First-principles data

We ran r2SCAN (VASP) on cubic LiRhGa2 [Fm-3m] (remark: not checked against measurements) and found that its product ρλ of resistivity and mean free path (constant mean free path) is 8.22 ×10⁻¹⁶ Ω m².
When cubic Lu4PdGa12 [Im-3m] (cell and coordinates from the r²SCAN meta-GGA) is calculated with r2SCAN+SOC, the product ρλ of resistivity and mean free path (constant mean free path) is 30.5 ×10⁻¹⁶ Ω m².
When ScPtSi [Pnma] (r2SCAN structure, axes b < a < c) is calculated with r2SCAN, the product ρλ of resistivity and mean free path (constant mean free path, along a) is 25.2 ×10⁻¹⁶ Ω m², the product ρλ of resistivity and mean free path (constant mean free path, along b) is 10.2 ×10⁻¹⁶ Ω m², the product ρλ of resistivity and mean free path (constant mean free path, along c) is 31.9 ×10⁻¹⁶ Ω m² and the product ρλ of resistivity and mean free path (constant mean free path, from the conductivity's mean over directions) is 17.7 ×10⁻¹⁶ Ω m².
When tetragonal TaBe12 [I4/mmm] (cell and coordinates from the r²SCAN meta-GGA) is calculated with r2SCAN, the product ρλ of resistivity and mean free path (constant mean free path, along a) is 19.8 ×10⁻¹⁶ Ω m², the product ρλ of resistivity and mean free path (constant mean free path, along c) is 11.1 ×10⁻¹⁶ Ω m² and the product ρλ of resistivity and mean free path (constant mean free path, from the conductivity's mean over directions) is 15.7 ×10⁻¹⁶ Ω m².
We ran PBEsol on cubic LiRhAl2 [Fm-3m] (cell and coordinates from the r²SCAN meta-GGA) and found that its product ρλ of resistivity and mean free path (constant mean free path) is 8.36 ×10⁻¹⁶ Ω m².
We ran LAK on NiAs-type RhBi (cell and coordinates from the r²SCAN meta-GGA) (remark: the lattice has imaginary phonons at 295 K in one or more functionals) and found that its product ρλ of resistivity and mean free path (constant mean free path, along a) is 8.50 ×10⁻¹⁶ Ω m², its product ρλ of resistivity and mean free path (constant mean free path, along c) is 12.5 ×10⁻¹⁶ Ω m² and its product ρλ of resistivity and mean free path (constant mean free path, from the conductivity's mean over directions) is 9.52 ×10⁻¹⁶ Ω m².
When rhombohedral Mg2Ni3Si [R-3m] is calculated with TASK (remark: not checked against measurements), the product ρλ of resistivity and mean free path (constant mean free path, along a) is 27.8 ×10⁻¹⁶ Ω m², the product ρλ of resistivity and mean free path (constant mean free path, along c) is 9.23 ×10⁻¹⁶ Ω m² and the product ρλ of resistivity and mean free path (constant mean free path, averaged over directions) is 16.6 ×10⁻¹⁶ Ω m².
We ran PBEsol on tetragonal Zr2Ni2Sn [P4/mbm] (remark: not checked against measurements; the phonons aren't converged; the lattice has imaginary phonons at 295 K in one or more functionals) and found that its product ρλ of resistivity and mean free path (constant mean free path, along a) is 28.8 ×10⁻¹⁶ Ω m², its product ρλ of resistivity and mean free path (constant mean free path, along c) is 8.28 ×10⁻¹⁶ Ω m² and its product ρλ of resistivity and mean free path (constant mean free path, averaged over directions) is 15.8 ×10⁻¹⁶ Ω m².
When hexagonal Ti2PbC [P6_3/mmc] is calculated with TASK (remark: not checked against measurements), the product ρλ of resistivity and mean free path (constant mean free path, along a) is 9.58 ×10⁻¹⁶ Ω m², the product ρλ of resistivity and mean free path (constant mean free path, along c) is 37.1 ×10⁻¹⁶ Ω m² and the product ρλ of resistivity and mean free path (constant mean free path, averaged over directions) is 12.7 ×10⁻¹⁶ Ω m².
We ran r2SCAN+SOC on orthorhombic CaPdIn4 [Cmcm] (after r2SCAN structural relaxation, unit cell with a < c < b) and found that its product ρλ of resistivity and mean free path (constant mean free path, along a) is 13.3 ×10⁻¹⁶ Ω m², its product ρλ of resistivity and mean free path (constant mean free path, along b) is 20.9 ×10⁻¹⁶ Ω m², its product ρλ of resistivity and mean free path (constant mean free path, along c) is 17.7 ×10⁻¹⁶ Ω m² and its product ρλ of resistivity and mean free path (constant mean free path, from the conductivity's mean over directions) is 16.7 ×10⁻¹⁶ Ω m².
When tetragonal CaBe2Ge2 [P4/nmm] (cell and coordinates from the r²SCAN meta-GGA) is calculated with PBEsol, the product ρλ of resistivity and mean free path (constant mean free path, along a) is 14.7 ×10⁻¹⁶ Ω m², the product ρλ of resistivity and mean free path (constant mean free path, along c) is 113 ×10⁻¹⁶ Ω m² and the product ρλ of resistivity and mean free path (constant mean free path, from the conductivity's mean over directions) is 20.7 ×10⁻¹⁶ Ω m².
When cubic Pd3Ga7 [Im-3m] (cell and coordinates from the r²SCAN meta-GGA) is calculated with HSE06, the product ρλ of resistivity and mean free path (constant mean free path) is 17.5 ×10⁻¹⁶ Ω m².
When face-centered tetragonal indium (cell and coordinates from the r²SCAN meta-GGA) is calculated with HSE06, the product ρλ of resistivity and mean free path (constant mean free path, along a) is 7.46 ×10⁻¹⁶ Ω m², the product ρλ of resistivity and mean free path (constant mean free path, along c) is 7.12 ×10⁻¹⁶ Ω m² and the product ρλ of resistivity and mean free path (constant mean free path, from the conductivity's mean over directions) is 7.35 ×10⁻¹⁶ Ω m².
When L12 ZrIr3 [Pm-3m] is calculated with TASK (remark: not checked against measurements), the product ρλ of resistivity and mean free path (constant mean free path) is 8.31 ×10⁻¹⁶ Ω m².
We ran r2SCAN on tetragonal Al4Ca [I4/mmm] (remark: not checked against measurements) and found that its product ρλ of resistivity and mean free path (constant mean free path, along a) is 15.5 ×10⁻¹⁶ Ω m², its product ρλ of resistivity and mean free path (constant mean free path, along c) is 37.2 ×10⁻¹⁶ Ω m² and its product ρλ of resistivity and mean free path (constant mean free path, averaged over directions) is 19.2 ×10⁻¹⁶ Ω m².
When monoclinic Pt5P2 [C2/c] (r2SCAN-optimized geometry with lattice parameters b < c < a) is calculated with LAK, the product ρλ of resistivity and mean free path (constant mean free path, from the conductivity's mean over directions) is 17.9 ×10⁻¹⁶ Ω m².
When KCu4Se3 [P4/mmm] (r2SCAN structure) is calculated with PBEsol, the product ρλ of resistivity and mean free path (constant mean free path, along a) is 23.6 ×10⁻¹⁶ Ω m², the product ρλ of resistivity and mean free path (constant mean free path, along c) is 121 ×10⁻¹⁶ Ω m² and the product ρλ of resistivity and mean free path (constant mean free path, from the conductivity's mean over directions) is 32.3 ×10⁻¹⁶ Ω m².
We ran r2SCAN on titanium silicon carbide MAX phase (cell and coordinates from the r²SCAN meta-GGA) and found that its product ρλ of resistivity and mean free path (constant mean free path, along a) is 15.4 ×10⁻¹⁶ Ω m², its product ρλ of resistivity and mean free path (constant mean free path, along c) is 14.3 ×10⁻¹⁶ Ω m² and its product ρλ of resistivity and mean free path (constant mean free path, from the conductivity's mean over directions) is 15.0 ×10⁻¹⁶ Ω m².
When BaNiO3-type barium zirconium selenide (cell and coordinates from the r²SCAN meta-GGA) is calculated with r2SCAN+SOC (remark: without dispersion, so weakly bound layers or chains may lie too far apart; its Fermi surface is small, so slight doping could change this greatly; it has a gap, or nearly one, in some functional, so may be no metal), the product ρλ of resistivity and mean free path (constant mean free path, along a) is 1520 ×10⁻¹⁶ Ω m², the product ρλ of resistivity and mean free path (constant mean free path, along c) is 4190 ×10⁻¹⁶ Ω m² and the product ρλ of resistivity and mean free path (constant mean free path, from the conductivity's mean over directions) is 1930 ×10⁻¹⁶ Ω m².
When cubic Li2CdGe [Fm-3m] (cell and coordinates from the r²SCAN meta-GGA) is calculated with r2SCAN+SOC (remark: the lattice has imaginary phonons at 295 K in one or more functionals), the product ρλ of resistivity and mean free path (constant mean free path) is 12.3 ×10⁻¹⁶ Ω m².
We ran HSE06 on La3In4Ge [I4/mcm] (r2SCAN structure) and found that its product ρλ of resistivity and mean free path (constant mean free path, along a) is 28.2 ×10⁻¹⁶ Ω m², its product ρλ of resistivity and mean free path (constant mean free path, along c) is 34.0 ×10⁻¹⁶ Ω m² and its product ρλ of resistivity and mean free path (constant mean free path, from the conductivity's mean over directions) is 29.9 ×10⁻¹⁶ Ω m².
We ran r2SCAN on Cs2In3 [I4/mmm] (r2SCAN structure) (remark: its Fermi surface is small, so slight doping could change this greatly; it has a gap, or nearly one, in some functional, so may be no metal) and found that its product ρλ of resistivity and mean free path (constant mean free path, along a) is 593 ×10⁻¹⁶ Ω m², its product ρλ of resistivity and mean free path (constant mean free path, along c) is 4290 ×10⁻¹⁶ Ω m² and its product ρλ of resistivity and mean free path (constant mean free path, from the conductivity's mean over directions) is 832 ×10⁻¹⁶ Ω m².
When D022 Al3Hf [I4/mmm] (r2SCAN structure) is calculated with r2SCAN, the product ρλ of resistivity and mean free path (constant mean free path, along a) is 14.8 ×10⁻¹⁶ Ω m², the product ρλ of resistivity and mean free path (constant mean free path, along c) is 16.0 ×10⁻¹⁶ Ω m² and the product ρλ of resistivity and mean free path (constant mean free path, from the conductivity's mean over directions) is 15.2 ×10⁻¹⁶ Ω m².
When monoclinic Ba2Mg3Si4 [C2/m] (DFT-r2SCAN optimised structure, b0 < a0 < c0) is calculated with LAK, the product ρλ of resistivity and mean free path (constant mean free path, from the conductivity's mean over directions) is 110 ×10⁻¹⁶ Ω m².